Calculated properties

crystal & system & theory & remark & change in adsorption energy relative to the clean surface (positive = weaker binding) [eV] \\
\hline
Cu(hfac)2 adsorbed on Al-terminated θ-CuAl2(001) precovered with 3.8 CH3 per nm² & 1.83 nm² cell, hfac: hexafluoroacetylacetonate & r2SCAN+rVV10//rev-vdW-DF2 & the same calculation in rev-vdW-DF2 missed its lab check on clean surfaces; the surface itself rearranges; it may split as it lands; the search may have missed a lower arrangement of the layer; it binds differently on the clean surface & 0.21 \\
Ir(acac)(CO)2 adsorbed on Ir(111) precovered with 11.2 Al per nm² & 1.61 nm² cell, acac: acetylacetonate & rev-vdW-DF2 & this method missed its lab check on clean surfaces; the surface itself rearranges; a bond is so stretched that an adsorbate may be little more than its pieces; the layer rearranges into a higher form than its reference, and a lower one may exist; it may split as it lands; the search may have missed a lower arrangement of the layer; it binds differently on the clean surface & -0.90 \\
atomic oxygen adsorbed on rhodium (111) with oxygen preadsorbed at 10.2 atoms/nm² & 1.57 nm² cell & optB88-vdW//rev-vdW-DF2 & the same calculation in rev-vdW-DF2 missed its lab check on clean surfaces; the clean surface's cell may differ in width & 0.96 \\
BH3 adsorbed on Mo(110) precovered with 1.7 (CH3)3CN per nm² & 1.75 nm² cell & RPBE//rev-vdW-DF2 & the same calculation in rev-vdW-DF2 missed its lab check on clean surfaces; the clean surface's cell may differ in width & -0.02 \\
adsorbed PF$_3$ on Ru(0001) with preadsorbed N at 3.8 atoms/nm² & 1.59 nm² cell & optB88-vdW//rev-vdW-DF2 & the same calculation in rev-vdW-DF2 missed its lab check on clean surfaces; the clean surface's cell may differ in width & 0.17 \\
SiH3N(CH3)2 adsorbed on Ni-terminated δ-Ni2Si(100) (axes b < a < c) precovered with 1.3 iPr-amd per nm² & 1.57 nm² cell, iPr-amd: N,N'-diisopropylacetamidinate & RPBE//rev-vdW-DF2 & the same calculation in rev-vdW-DF2 missed its lab check on clean surfaces; the surface itself rearranges; the layer rearranges into a higher form than its reference, and a lower one may exist; an adsorbed state may be short-lived; it may split as it lands; the clean surface's cell may differ in width & 0.60 \\
acac adsorbed on Si-terminated CoSi2(111) precovered with 4.0 Si per nm² & 1.49 nm² cell, acac: acetylacetonate & RPBE//rev-vdW-DF2 & the same calculation in rev-vdW-DF2 missed its lab check on clean surfaces; the surface itself rearranges; the clean surface's cell may differ in width & -0.45 \\
Al(CH3)3 adsorbed on Al/Ni-terminated NiAl(110) precovered with 7.5 CH3 per nm² & 0.94 nm² cell & r2SCAN+rVV10//rev-vdW-DF2 & the same calculation in rev-vdW-DF2 missed its lab check on clean surfaces; it binds differently on the clean surface & 0.42 \\
atomic H adsorbed on Ni/Si-terminated NiSi(111) precovered with 1.3 (Cp) per nm² & 1.54 nm² cell & optB88-vdW//rev-vdW-DF2 & the same calculation in rev-vdW-DF2 missed its lab check on clean surfaces; the clean surface's cell may differ in width & -0.03 \\
TiCl$_4$/C54-TiSi$_2$(111) (Si termination, Cl precoverage 10.3 nm⁻²) & 1.36 nm² cell & rev-vdW-DF2 & this method missed its lab check on clean surfaces; the surface itself rearranges; the layer rearranges into a lower form than its reference; it may split as it lands; may include a further rebuilding of the surface; it binds differently on the clean surface & 0.33 \\
MoF$_6$ adsorbed on the silicon-terminated (112) face of tetragonal MoSi$_2$ already carrying 16.9 silicon adatoms per square nanometer & 1.24 nm² cell & r2SCAN+rVV10//rev-vdW-DF2 & the same calculation in rev-vdW-DF2 missed its lab check on clean surfaces; the layer rearranges into a lower form than its reference; a ligand has nearly left the adsorbed molecule; the layer has a lower arrangement that the search missed & 0.31 \\